Relaxed structures from a DFT study of Fe on Pt's site in free-standing monolayer 1T-PtS2

They can include metastable forms and reference structures, such as a clean host or a free molecule. Learned potentials proposed many of the starting structures, and made any amorphous part.

A slab (FePt24S50, charge +2, net moment 2 μB), relaxed in r2SCAN+rVV10:
75
Lattice="17.6178 0 0 -8.8089 15.2574 0 0 0 18" pbc="T T F"
S 10.575 4.066 7.547
S 12.4 0.95 7.644
S 1.689 0.996 7.614
S 5.277 1.013 7.561
S 8.834 0.995 7.589
S 15.875 1.007 7.613
S 14.185 4.045 7.643
S 3.471 4.056 7.639
S 7.027 4.067 7.56
S -1.747 7.101 7.649
S 1.73 7.106 7.637
S 5.251 7.139 7.602
S 8.8 7.137 7.559
S 12.364 7.11 7.589
S -3.504 10.16 7.602
S 0.008 10.167 7.643
S 3.519 10.206 7.636
S 7.032 10.223 7.637
S 10.569 10.181 7.561
S -5.276 13.217 7.556
S -1.742 13.212 7.602
S 1.786 13.22 7.649
S 8.791 13.3 7.619
S -0.048 4.013 7.681
S 5.309 13.294 7.682
Pt 7.045 0.001 8.823
Pt 1.758 3.036 8.812
Pt 5.269 3.054 8.812
Pt 8.804 3.053 8.803
Pt 12.324 3.056 8.817
Pt 7.04 6.107 8.808
Pt 10.567 6.107 8.802
Pt -5.287 9.156 8.823
Pt 8.798 9.167 8.81
Pt -7.045 12.222 8.801
Pt -3.519 12.204 8.828
Pt 7.057 12.215 8.811
Fe -8.774 15.241 8.753
Pt -5.298 15.248 8.801
Pt 10.589 0.002 8.872
Pt -0.014 6.076 8.902
Pt 3.516 6.089 8.854
Pt 14.101 6.087 8.872
Pt -1.76 9.148 8.874
Pt 1.764 9.153 8.879
Pt 5.293 9.167 8.852
Pt 0.007 12.208 8.874
Pt 3.54 12.231 8.901
Pt 14.152 0.052 8.979
Pt 15.839 2.978 8.978
S 7.03 2.051 10.043
S 8.798 5.092 10.036
S 10.547 8.145 10.043
S -7.084 14.262 10.022
S 3.497 2.011 10.074
S 10.559 2.068 10.063
S 1.755 5.022 10.118
S 5.3 5.08 10.08
S 12.297 5.079 10.062
S -3.548 8.132 10.094
S 0.006 8.125 10.126
S 3.548 8.124 10.093
S 7.058 8.128 10.079
S -5.303 11.199 10.053
S -1.773 11.196 10.102
S 1.775 11.19 10.126
S 5.337 11.225 10.116
S 8.815 11.223 10.073
S -3.541 14.251 10.052
S -0.007 14.264 10.094
S 13.995 2.092 10.162
S -1.775 5.061 10.174
S 3.54 14.263 10.175
S -0.477 1.494 10.453
S 7.284 14.934 10.452

A slab (FePt24S50, charge +2, net moment 4 μB), relaxed in r2SCAN+rVV10:
75
Lattice="17.6178 0 0 -8.8089 15.2574 0 0 0 18" pbc="T T F"
S 8.746 13.102 7.459
S 5.295 1.017 7.634
S 1.74 1.052 7.606
S 10.564 4.052 7.606
S 14.135 4.07 7.639
S 8.767 7.107 7.617
S 12.334 7.12 7.604
S -3.501 10.164 7.628
S 10.555 10.16 7.575
S -5.263 13.212 7.556
S 12.447 0.938 7.738
S 8.857 0.985 7.672
S 15.941 1.055 7.691
S 7.005 4.05 7.657
S -1.734 7.123 7.691
S 1.743 7.108 7.747
S 5.22 7.106 7.712
S 0.026 10.176 7.712
S 3.521 10.205 7.728
S 7.008 10.171 7.68
S -1.723 13.213 7.655
S 1.813 13.225 7.728
S -0.017 4.049 7.759
S 3.417 4.022 7.773
S 5.324 13.308 7.754
Fe -8.669 15.054 8.608
Pt 10.555 6.101 8.844
Pt 8.787 9.146 8.846
Pt 12.319 9.161 8.842
Pt 7.047 12.178 8.835
Pt 10.562 12.204 8.786
Pt -5.28 15.236 8.831
Pt 5.259 3.031 8.92
Pt 8.806 3.043 8.88
Pt 12.33 3.059 8.87
Pt 7.024 6.087 8.901
Pt 14.08 6.117 8.885
Pt 5.284 9.15 8.94
Pt -1.76 9.162 8.921
Pt -3.517 12.204 8.858
Pt 0.021 12.215 8.941
Pt -1.749 15.253 8.892
Pt 10.626 0.006 8.951
Pt 14.228 0.078 9.049
Pt 1.704 2.977 8.992
Pt 15.826 3.077 8.987
Pt -0.017 6.099 8.985
Pt 3.49 6.069 8.987
Pt 1.768 9.162 8.972
Pt 3.562 12.24 8.983
S -7.057 14.224 10.039
S 7.043 2.034 10.13
S 10.578 2.072 10.14
S 8.805 5.083 10.107
S 12.298 5.092 10.089
S 10.547 8.143 10.074
S -3.562 8.151 10.122
S -5.319 11.209 10.064
S -1.779 11.208 10.15
S 8.823 11.212 10.087
S -3.544 14.239 10.094
S 3.509 1.954 10.174
S 14.035 2.121 10.208
S 1.718 5.016 10.249
S -1.824 5.119 10.202
S 5.289 5.055 10.19
S 3.541 8.126 10.203
S 7.064 8.12 10.153
S -0.012 8.15 10.205
S 1.786 11.208 10.207
S 5.357 11.227 10.185
S 0.016 14.269 10.163
S 3.61 14.283 10.25
S 16.515 0.07 10.532
S -0.325 2.038 10.541

A slab (FePt24S50, charge +2), relaxed in r2SCAN+rVV10:
75
Lattice="17.6178 0 0 -8.8089 15.2574 0 0 0 18" pbc="T T F"
S 15.839 1.042 7.665
S -5.271 13.211 7.741
S 5.294 1.012 7.793
S 8.811 1 7.839
S 12.328 1.02 7.807
S -0.015 4.069 7.794
S 3.496 4.065 7.829
S 7.034 4.071 7.818
S 10.56 4.073 7.812
S 14.083 4.081 7.803
S -1.753 7.123 7.845
S 5.265 7.132 7.847
S 8.799 7.126 7.818
S 12.346 7.128 7.842
S -3.509 10.168 7.828
S 7.04 10.196 7.834
S 10.581 10.156 7.791
S -1.753 13.212 7.827
S 1.771 13.216 7.845
S 5.291 13.236 7.802
S 1.653 0.966 7.887
S 1.75 7.117 7.853
S 0.004 10.172 7.851
S 3.525 10.187 7.855
S 8.802 13.325 7.882
Fe 17.463 0.068 8.697
Pt 14.122 0.03 9.028
Pt 1.725 3.012 9.035
Pt 15.837 3.031 9.024
Pt -7.047 12.212 8.982
Pt 7.073 12.252 9.049
Pt -5.306 15.251 8.978
Pt 10.583 0.005 9.075
Pt 5.275 3.045 9.053
Pt 8.8 3.052 9.062
Pt 12.32 3.059 9.05
Pt -0.007 6.086 9.093
Pt 3.517 6.092 9.084
Pt 7.038 6.106 9.068
Pt 10.565 6.107 9.062
Pt 14.095 6.095 9.076
Pt -5.282 9.16 9.069
Pt -1.762 9.155 9.093
Pt 1.768 9.154 9.096
Pt 5.294 9.165 9.087
Pt 8.811 9.16 9.056
Pt -3.529 12.209 9.052
Pt 0.003 12.21 9.09
Pt 3.542 12.224 9.096
Pt -1.767 15.253 9.066
S -7.192 14.314 10.131
S -0.057 1.893 10.204
S 7.148 14.351 10.219
S 3.503 2.002 10.274
S 7.033 2.036 10.303
S 10.571 2.047 10.309
S 14.089 2.043 10.293
S -1.768 5.04 10.303
S 1.754 5.034 10.316
S 5.284 5.068 10.314
S 8.803 5.087 10.3
S 12.321 5.079 10.308
S -3.532 8.133 10.33
S 0.003 8.125 10.33
S 3.536 8.13 10.335
S 7.061 8.142 10.316
S 10.564 8.144 10.305
S -5.315 11.219 10.278
S -1.778 11.202 10.328
S 1.777 11.198 10.329
S 5.328 11.219 10.322
S 8.835 11.211 10.283
S -3.57 14.254 10.274
S 0 14.255 10.325
S 3.57 14.275 10.301

A slab (FePt24S50, charge +2, net moment 4 μB), relaxed in r2SCAN+rVV10:
75
Lattice="17.6178 0 0 -8.8089 15.2574 0 0 0 18" pbc="T T F"
S 7.044 4.066 7.739
S 10.575 4.066 7.74
S 8.809 7.124 7.738
S 1.699 0.979 7.757
S 5.263 1.008 7.764
S 8.81 1.006 7.757
S 12.357 1.008 7.765
S 15.921 0.979 7.761
S 0 4.066 7.75
S 3.504 4.053 7.762
S 14.114 4.053 7.765
S -1.756 7.124 7.765
S 1.757 7.124 7.764
S 5.276 7.126 7.756
S 12.342 7.126 7.756
S -3.517 10.175 7.766
S 0 10.173 7.767
S 3.518 10.175 7.766
S 7.051 10.196 7.763
S 10.567 10.197 7.762
S -5.287 13.225 7.751
S -1.761 13.217 7.765
S 1.762 13.217 7.766
S 5.288 13.225 7.752
S 8.809 13.293 7.753
Pt 3.497 0 9.001
Pt 7.035 0 9.001
Pt 10.585 0 9.002
Pt 14.122 0 9.003
Pt -1.748 3.028 9.001
Pt 1.749 3.027 9
Pt 5.287 3.052 8.988
Pt 8.81 3.055 8.99
Pt 12.332 3.052 8.991
Pt -3.517 6.092 9.001
Pt 0.001 6.105 9.012
Pt 3.517 6.091 9
Pt 7.051 6.101 8.99
Pt 10.567 6.102 8.99
Pt -5.292 9.167 9
Pt -1.758 9.157 9.01
Pt 1.759 9.156 9.01
Pt 5.293 9.166 8.999
Pt 8.81 9.153 8.987
Pt -7.06 12.229 9
Pt -3.522 12.205 9.012
Pt 0.001 12.203 9.011
Pt 3.523 12.205 9.013
Pt 7.061 12.229 9
Fe 8.812 15.249 9.001
S 0.001 1.959 10.241
S 7.048 2.041 10.236
S 10.571 2.041 10.237
S -1.757 5.062 10.237
S 1.758 5.061 10.238
S 5.292 5.083 10.234
S 8.809 5.085 10.234
S 12.327 5.083 10.236
S -3.533 8.133 10.244
S 3.534 8.131 10.244
S 7.053 8.133 10.235
S 10.565 8.134 10.235
S -5.305 11.205 10.239
S 5.306 11.204 10.238
S 8.809 11.191 10.249
S -3.546 14.249 10.238
S 3.547 14.249 10.239
S -7.108 14.275 10.247
S 0.001 14.252 10.245
S 7.111 14.275 10.246
S 3.521 2.033 10.25
S 14.098 2.033 10.253
S 0 8.133 10.262
S -1.765 11.191 10.262
S 1.766 11.19 10.262

A slab (FePt24S50, net moment 2 μB), relaxed in r2SCAN+rVV10:
75
Lattice="17.6178 0 0 -8.8089 15.2574 0 0 0 18" pbc="T T F"
S 5.291 13.227 7.749
S 1.71 0.986 7.779
S 5.273 1.012 7.76
S 8.809 1.015 7.758
S 12.345 1.012 7.755
S 15.91 0.975 7.76
S 0.003 4.054 7.756
S 3.513 4.059 7.76
S 7.045 4.067 7.759
S 10.577 4.068 7.759
S 14.112 4.053 7.76
S -1.759 7.115 7.755
S 1.76 7.115 7.757
S 5.283 7.12 7.758
S 8.811 7.126 7.759
S 12.337 7.124 7.761
S -3.527 10.177 7.755
S -0.002 10.171 7.756
S 3.524 10.173 7.755
S 7.049 10.183 7.753
S 10.566 10.196 7.76
S -5.296 13.234 7.756
S -1.767 13.224 7.758
S 1.764 13.223 7.755
S 8.798 13.289 7.757
Pt 3.5 0.001 9.005
Pt 7.041 0.001 9.001
Pt 10.578 0 8.999
Pt 14.12 -0.001 8.996
Pt -1.743 3.02 9
Pt 1.75 3.029 9.005
Pt 5.28 3.048 9.003
Pt 12.341 3.046 9.001
Pt 8.811 3.051 9.002
Pt -3.517 6.093 9
Pt 0.001 6.093 8.999
Pt 3.52 6.096 9.001
Pt 7.047 6.104 9.002
Pt 10.574 6.105 9.003
Pt -5.292 9.166 9
Pt -1.765 9.153 8.997
Pt 1.762 9.153 8.999
Pt 5.288 9.161 8.999
Pt 8.808 9.165 9
Pt -7.066 12.238 9
Pt -3.532 12.211 8.999
Pt -0.001 12.207 8.999
Pt 3.529 12.209 8.997
Pt 7.059 12.227 8.994
Fe -8.808 15.254 9
S 0.009 1.967 10.24
S 7.046 2.035 10.245
S 10.577 2.034 10.243
S 14.106 2.024 10.244
S -1.757 5.063 10.239
S 1.76 5.073 10.245
S 5.285 5.084 10.245
S 8.811 5.087 10.244
S 12.337 5.081 10.245
S -3.529 8.135 10.239
S -0.002 8.132 10.241
S 3.526 8.137 10.242
S 7.05 8.142 10.243
S 10.568 8.144 10.245
S -5.304 11.206 10.239
S -1.767 11.19 10.241
S 1.765 11.19 10.241
S 5.297 11.198 10.239
S 8.805 11.204 10.244
S -3.534 14.245 10.246
S 0.002 14.243 10.242
S 3.538 14.245 10.24
S -7.098 14.282 10.243
S 7.099 14.268 10.223
S 3.518 2.031 10.251

A slab (FePt24S50, net moment 4 μB), relaxed in r2SCAN+rVV10:
75
Lattice="17.6178 0 0 -8.8089 15.2574 0 0 0 18" pbc="T T F"
S 12.335 1.01 7.746
S 15.785 1.059 7.656
S 0.002 4.062 7.743
S 10.567 4.071 7.747
S 14.101 4.071 7.746
S 5.292 13.225 7.745
S 1.737 0.975 7.766
S 5.273 1.014 7.755
S 8.807 1.015 7.752
S 3.512 4.055 7.757
S 7.04 4.068 7.754
S -1.76 7.119 7.755
S 1.761 7.117 7.751
S 5.281 7.123 7.758
S 8.806 7.127 7.754
S 12.333 7.123 7.753
S -3.522 10.176 7.764
S 0.002 10.171 7.758
S 3.526 10.174 7.752
S 7.053 10.19 7.759
S 10.568 10.184 7.756
S -5.286 13.223 7.773
S -1.765 13.22 7.763
S 1.764 13.222 7.756
S 8.833 13.256 7.759
Pt 7.042 -0.001 9.001
Pt 10.576 0.001 8.996
Pt 14.108 0.007 8.979
Pt 1.752 3.034 8.995
Pt 5.279 3.048 9
Pt 15.857 3.036 8.978
Pt 8.807 3.051 8.995
Pt 12.333 3.051 8.984
Pt -3.522 6.098 8.996
Pt 0 6.096 8.994
Pt 3.519 6.094 8.997
Pt 7.044 6.104 8.998
Pt 10.57 6.105 8.995
Pt -5.287 9.159 9.002
Pt -1.76 9.153 9.002
Pt 1.765 9.153 8.998
Pt 5.291 9.163 8.998
Pt 8.809 9.162 9.001
Pt -7.047 12.221 9.018
Pt -3.524 12.206 9.014
Pt 0.003 12.206 9.002
Pt 3.53 12.21 8.996
Pt 7.057 12.222 8.997
Pt -5.299 15.25 9.018
Fe 8.812 15.248 8.996
S -0.023 1.994 10.224
S 7.045 2.035 10.241
S 10.574 2.037 10.235
S 14.096 2.034 10.224
S -1.758 5.074 10.241
S 1.756 5.066 10.235
S 5.283 5.083 10.244
S 8.807 5.087 10.239
S 12.332 5.082 10.234
S -3.524 8.135 10.246
S 0.004 8.13 10.242
S 3.529 8.134 10.238
S 7.048 8.14 10.244
S 10.569 8.139 10.242
S 1.77 11.189 10.242
S 5.299 11.203 10.237
S 0.002 14.243 10.245
S 3.536 14.243 10.242
S 7.071 14.28 10.228
S 3.516 2.033 10.25
S -5.293 11.188 10.252
S -1.757 11.187 10.251
S 8.807 11.196 10.251
S -6.975 14.198 10.344
S -3.526 14.248 10.251

A slab (FePt24S50, charge +1, net moment 3 μB), relaxed in r2SCAN+rVV10:
75
Lattice="17.6178 0 0 -8.8089 15.2574 0 0 0 18" pbc="T T F"
S -0.001 4.063 7.748
S 1.703 0.983 7.76
S 5.265 1.007 7.755
S 8.81 1.006 7.76
S 12.354 1.007 7.76
S 15.915 0.982 7.766
S 3.507 4.057 7.753
S 7.043 4.065 7.75
S 10.577 4.065 7.753
S 14.111 4.056 7.757
S -1.757 7.119 7.76
S 1.757 7.12 7.759
S 5.278 7.126 7.76
S 8.81 7.126 7.753
S 12.341 7.126 7.761
S -3.522 10.178 7.761
S 0 10.172 7.767
S 3.523 10.178 7.763
S 7.05 10.192 7.758
S 10.569 10.192 7.758
S -5.291 13.225 7.751
S -1.767 13.218 7.761
S 1.767 13.219 7.763
S 5.291 13.226 7.755
S 8.809 13.283 7.758
Pt 3.502 0 8.998
Pt 7.036 0 8.999
Pt 10.581 0 9.002
Pt 14.116 -0.001 9.004
Pt -1.751 3.034 8.999
Pt 1.752 3.034 8.994
Pt 5.28 3.048 8.992
Pt 8.809 3.049 8.995
Pt 12.338 3.048 8.997
Pt -3.518 6.094 9.001
Pt 0 6.098 9.002
Pt 3.519 6.094 8.998
Pt 7.046 6.103 8.995
Pt 10.573 6.103 8.996
Pt -5.29 9.163 9.002
Pt -1.763 9.154 9.007
Pt 1.763 9.154 9.007
Pt 5.291 9.163 9.002
Pt 8.81 9.159 8.997
Pt -7.057 12.222 9.002
Pt -3.529 12.209 9.006
Pt 0 12.208 9.007
Pt 3.529 12.208 9.009
Pt 7.058 12.222 9.003
Fe 8.81 15.246 8.999
S 0.001 1.965 10.231
S 3.518 2.032 10.245
S 7.042 2.038 10.239
S 10.575 2.038 10.242
S -1.758 5.064 10.242
S 1.76 5.063 10.24
S 5.287 5.079 10.238
S 8.809 5.085 10.235
S 12.332 5.08 10.242
S -3.532 8.132 10.242
S 0 8.13 10.249
S 3.532 8.131 10.242
S 7.054 8.138 10.242
S 10.566 8.139 10.242
S -5.303 11.202 10.245
S 5.305 11.201 10.246
S 3.544 14.25 10.247
S -7.103 14.272 10.242
S -3.545 14.251 10.242
S -0.001 14.251 10.242
S 7.105 14.271 10.244
S 14.101 2.032 10.251
S -1.767 11.192 10.25
S 1.767 11.192 10.252
S 8.81 11.194 10.252

A slab (FePt24S50, charge +1, net moment 5 μB), relaxed in r2SCAN+rVV10:
75
Lattice="17.6178 0 0 -8.8089 15.2574 0 0 0 18" pbc="T T F"
S 15.641 1.141 7.51
S 8.796 1.008 7.729
S 12.31 1.012 7.682
S 3.503 4.042 7.741
S 0.019 4.052 7.685
S 7.027 4.062 7.73
S 10.552 4.08 7.704
S 14.087 4.091 7.682
S -1.76 7.123 7.721
S 1.761 7.118 7.721
S 5.278 7.125 7.731
S 8.805 7.141 7.73
S 12.334 7.136 7.729
S 0 10.172 7.738
S 3.526 10.174 7.722
S 7.06 10.203 7.743
S 1.761 13.22 7.721
S 5.31 13.215 7.686
S 1.704 0.941 7.791
S 5.239 0.995 7.766
S -3.522 10.187 7.758
S 10.567 10.222 7.767
S -5.287 13.223 7.802
S -1.774 13.214 7.758
S 8.845 13.31 7.791
Pt 14.121 0.027 8.882
Pt 15.846 3.015 8.881
Pt 12.324 3.056 8.923
Pt 7.039 -0.001 8.988
Pt 10.577 0 8.96
Pt 1.745 3.024 8.978
Pt 5.273 3.045 8.988
Pt 8.801 3.052 8.963
Pt -3.52 6.097 8.961
Pt 0.002 6.087 8.951
Pt 3.517 6.092 8.969
Pt 7.042 6.106 8.969
Pt 10.566 6.109 8.964
Pt -1.757 9.149 8.982
Pt -5.288 9.161 8.989
Pt 1.767 9.151 8.97
Pt 5.292 9.165 8.97
Pt 8.808 9.168 8.989
Pt -3.517 12.202 9.028
Pt 0.007 12.205 8.982
Pt 3.539 12.213 8.951
Pt 7.063 12.233 8.98
Pt -7.042 12.226 9.061
Pt -5.301 15.243 9.06
Fe -8.563 15.115 9.223
S -0.044 1.961 10.175
S 7.048 2.04 10.224
S 10.581 2.044 10.191
S 14.09 2.037 10.157
S -1.752 5.033 10.18
S 1.751 5.061 10.202
S 5.284 5.084 10.216
S 8.807 5.087 10.206
S 12.329 5.072 10.192
S -3.524 8.12 10.218
S 0.007 8.114 10.209
S 3.533 8.132 10.206
S 7.048 8.139 10.217
S 10.566 8.133 10.225
S -1.742 11.178 10.243
S 1.785 11.195 10.21
S 5.301 11.211 10.203
S 0.014 14.25 10.217
S 3.574 14.258 10.18
S 7.089 14.315 10.176
S 3.509 2.048 10.262
S -5.284 11.168 10.267
S 8.79 11.195 10.263
S -3.505 14.25 10.266
S -6.883 14.146 10.49

A slab (FePt24S50, charge +1, net moment 5 μB), relaxed in HSE06:
75
Lattice="17.6268 0 0 -8.8134 15.2653 0 0 0 18" pbc="T T F"
S 15.633 1.151 7.517
S 12.314 1.014 7.698
S 0.018 4.058 7.706
S 7.031 4.064 7.747
S 10.556 4.083 7.718
S 14.092 4.095 7.698
S -1.761 7.129 7.746
S 1.761 7.123 7.744
S 5.28 7.129 7.748
S 8.81 7.145 7.747
S 3.525 10.178 7.744
S 1.759 13.225 7.746
S 5.308 13.22 7.706
S 1.721 0.951 7.808
S 5.247 0.994 7.789
S 8.8 1.006 7.75
S 3.507 4.046 7.761
S 12.343 7.142 7.75
S -3.521 10.193 7.789
S -0.001 10.178 7.767
S 7.063 10.205 7.761
S 10.576 10.225 7.789
S -5.283 13.227 7.832
S -1.774 13.218 7.789
S 8.85 13.3 7.809
Pt 14.117 0.029 8.879
Pt 15.847 3.025 8.879
Pt 12.326 3.061 8.919
Pt 10.58 0 8.961
Pt 1.751 3.032 8.979
Pt 5.278 3.048 8.988
Pt 8.805 3.055 8.96
Pt -3.524 6.102 8.961
Pt 0.002 6.092 8.954
Pt 3.521 6.097 8.969
Pt 7.046 6.109 8.965
Pt 10.571 6.113 8.96
Pt -5.289 9.165 8.995
Pt -1.757 9.153 8.991
Pt 1.768 9.156 8.975
Pt 5.293 9.167 8.969
Pt 8.813 9.171 8.988
Pt -3.516 12.207 9.039
Pt 0.008 12.21 8.991
Pt 3.539 12.218 8.954
Pt 7.062 12.233 8.979
Pt -1.768 15.264 8.995
Pt -7.039 12.224 9.066
Pt -5.292 15.249 9.066
Fe -8.565 15.122 9.228
S 14.092 2.041 10.133
S -0.044 1.985 10.163
S 7.054 2.044 10.204
S 10.585 2.048 10.169
S 3.515 2.052 10.243
S -1.754 5.036 10.16
S 1.754 5.066 10.183
S 5.288 5.089 10.194
S 8.811 5.09 10.181
S 12.333 5.075 10.168
S -3.526 8.122 10.204
S 0.009 8.117 10.195
S 3.536 8.135 10.187
S 7.051 8.141 10.194
S 10.57 8.135 10.204
S -1.74 11.181 10.235
S 1.788 11.199 10.195
S 5.303 11.213 10.183
S 8.794 11.195 10.243
S 0.017 14.258 10.204
S 3.574 14.266 10.161
S 7.071 14.31 10.165
S -5.287 11.173 10.256
S -3.506 14.258 10.256
S -6.874 14.145 10.483

A slab (FePt24S50, charge +1, net moment 3 μB), relaxed in HSE06:
75
Lattice="17.6268 0 0 -8.8134 15.2653 0 0 0 18" pbc="T T F"
S 1.728 1.001 7.768
S 5.268 1.01 7.776
S 8.811 1.009 7.776
S 12.355 1.01 7.775
S 15.898 1 7.773
S -0.002 4.074 7.772
S 3.504 4.064 7.775
S 7.043 4.071 7.762
S 10.581 4.071 7.762
S 14.119 4.064 7.775
S -1.758 7.129 7.787
S 1.754 7.129 7.786
S 5.275 7.134 7.775
S 8.812 7.134 7.761
S 12.348 7.134 7.775
S -3.522 10.186 7.787
S -0.002 10.181 7.797
S 3.518 10.186 7.786
S 7.047 10.202 7.774
S 10.576 10.202 7.774
S -5.29 13.233 7.774
S -1.767 13.226 7.788
S 1.762 13.226 7.787
S 5.285 13.233 7.772
S 8.812 13.267 7.761
Pt 3.511 0.003 9.001
Pt 7.042 0.004 9.001
Pt 10.58 0.004 9
Pt 14.112 0.003 9
Pt -1.758 3.045 9
Pt 1.754 3.045 9
Pt 5.283 3.055 8.99
Pt 8.811 3.056 8.986
Pt 12.34 3.055 8.99
Pt -3.524 6.104 9
Pt -0.002 6.106 9.01
Pt 3.52 6.104 9
Pt 7.048 6.11 8.985
Pt 10.575 6.11 8.985
Pt -5.293 9.168 9
Pt -1.766 9.162 9.015
Pt 1.761 9.162 9.015
Pt 5.289 9.168 8.999
Pt 8.811 9.166 8.989
Pt -7.059 12.226 9
Pt -3.53 12.218 9.011
Pt -0.002 12.217 9.015
Pt 3.526 12.217 9.01
Pt 7.055 12.226 8.999
Fe -8.809 15.257 9
S -0.002 1.997 10.226
S 3.524 2.039 10.228
S 7.047 2.046 10.214
S 10.576 2.046 10.214
S 14.099 2.039 10.228
S -1.765 5.07 10.225
S 1.762 5.07 10.225
S 5.291 5.087 10.213
S 8.811 5.092 10.204
S 12.332 5.087 10.213
S -3.539 8.138 10.225
S -0.002 8.138 10.238
S 3.534 8.139 10.225
S 7.056 8.143 10.213
S 10.567 8.143 10.213
S -5.31 11.208 10.226
S -1.771 11.201 10.239
S 1.767 11.202 10.239
S 5.305 11.208 10.225
S 8.811 11.198 10.226
S -7.083 14.268 10.239
S -3.546 14.263 10.226
S -0.002 14.264 10.225
S 3.542 14.263 10.225
S 7.082 14.269 10.232

A slab (FePt24S50, charge +1, net moment 3 μB), relaxed in HSE06:
75
Lattice="17.6268 0 0 -8.8134 15.2653 0 0 0 18" pbc="T T F"
S 1.735 0.999 7.763
S 5.272 1.005 7.774
S 8.815 1.004 7.775
S 12.359 1.005 7.775
S 15.9 0.997 7.772
S 0.002 4.07 7.773
S 3.508 4.059 7.775
S 7.046 4.066 7.761
S 10.584 4.066 7.761
S 14.123 4.059 7.775
S -1.753 7.125 7.786
S 1.758 7.124 7.786
S 5.279 7.129 7.776
S 8.815 7.13 7.761
S 12.352 7.129 7.775
S -3.518 10.181 7.787
S 0.002 10.176 7.796
S 3.522 10.181 7.786
S 7.052 10.198 7.775
S 10.579 10.198 7.774
S -5.285 13.228 7.773
S -1.763 13.221 7.787
S 1.767 13.221 7.786
S 5.29 13.229 7.773
S 8.816 13.263 7.762
Pt 3.516 -0.001 9
Pt 7.046 -0.001 9
Pt 10.584 -0.001 9
Pt 14.117 -0.001 9.001
Pt -1.754 3.04 9.001
Pt 1.758 3.04 9
Pt 5.287 3.05 8.99
Pt 8.815 3.051 8.985
Pt 12.344 3.05 8.99
Pt -3.52 6.099 8.999
Pt 0.002 6.102 9.009
Pt 3.524 6.099 9
Pt 7.052 6.106 8.985
Pt 10.579 6.106 8.985
Pt -5.289 9.164 9
Pt -1.761 9.158 9.014
Pt 1.766 9.157 9.014
Pt 5.293 9.164 9
Pt 8.816 9.162 8.99
Pt -7.055 12.222 9
Pt -3.526 12.212 9.011
Pt 0.002 12.212 9.014
Pt 3.53 12.213 9.01
Pt 7.059 12.223 9
Fe -8.801 15.257 8.997
S 0.002 1.992 10.228
S 3.528 2.034 10.228
S 7.051 2.041 10.213
S 10.58 2.041 10.213
S 14.102 2.035 10.229
S -1.762 5.066 10.225
S 1.766 5.065 10.224
S 5.295 5.082 10.213
S 8.815 5.087 10.203
S 12.336 5.082 10.213
S -3.534 8.134 10.225
S 0.002 8.133 10.238
S 3.538 8.134 10.225
S 7.06 8.139 10.213
S 10.571 8.139 10.213
S -5.306 11.203 10.225
S -1.766 11.196 10.239
S 1.771 11.196 10.238
S 5.31 11.204 10.224
S 8.815 11.194 10.227
S -7.078 14.263 10.236
S -3.541 14.258 10.225
S 0.002 14.259 10.225
S 3.545 14.258 10.225
S 7.089 14.267 10.228

A slab (FePt24S50, net moment 2 μB), relaxed in HSE06:
75
Lattice="17.6268 0 0 -8.8134 15.2653 0 0 0 18" pbc="T T F"
S 1.729 0.997 7.788
S 5.277 1.013 7.779
S 8.813 1.015 7.778
S 12.348 1.014 7.775
S 15.898 0.989 7.772
S 0.003 4.061 7.777
S 3.516 4.062 7.779
S 7.049 4.069 7.777
S 10.581 4.07 7.777
S 14.116 4.058 7.779
S -1.76 7.12 7.777
S 1.761 7.12 7.778
S 5.286 7.124 7.778
S 8.815 7.128 7.777
S 12.343 7.127 7.78
S -3.528 10.181 7.777
S -0.001 10.176 7.778
S 3.525 10.178 7.777
S 7.052 10.187 7.774
S 10.573 10.197 7.779
S -5.295 13.237 7.777
S -1.766 13.23 7.779
S 1.764 13.229 7.777
S 5.292 13.232 7.772
S 8.806 13.273 7.772
Fe 0 -0.001 9
Pt 3.507 0.001 9.004
Pt 7.046 0 9.001
Pt 10.582 0 8.999
Pt 14.121 -0.001 8.996
Pt -1.749 3.029 9
Pt 1.754 3.036 9.003
Pt 12.345 3.049 9
Pt 5.284 3.05 9.001
Pt 8.815 3.052 9
Pt -3.521 6.098 9
Pt 0 6.098 9.001
Pt 3.523 6.101 9.001
Pt 7.051 6.107 9
Pt 10.578 6.107 9.001
Pt -5.293 9.168 9
Pt -1.765 9.158 9
Pt 1.763 9.158 9
Pt 5.291 9.164 8.999
Pt 8.813 9.167 8.999
Pt -7.064 12.236 9
Pt -3.531 12.216 9.001
Pt -0.001 12.213 9.001
Pt 3.529 12.214 8.999
Pt 7.06 12.229 8.996
S 0.007 1.991 10.227
S 3.521 2.033 10.228
S 7.05 2.036 10.223
S 10.58 2.035 10.222
S 14.109 2.028 10.223
S -1.759 5.069 10.221
S 1.761 5.078 10.225
S 5.288 5.087 10.223
S 8.815 5.089 10.222
S 12.341 5.085 10.224
S -3.53 8.139 10.22
S -0.002 8.137 10.223
S 3.528 8.14 10.222
S 7.053 8.145 10.222
S 10.574 8.146 10.223
S -5.303 11.208 10.221
S -1.767 11.195 10.223
S 1.765 11.196 10.223
S 5.298 11.202 10.221
S 8.811 11.205 10.223
S 0.001 14.25 10.223
S -7.084 14.276 10.228
S -3.534 14.252 10.226
S 3.537 14.252 10.221
S 7.084 14.267 10.212
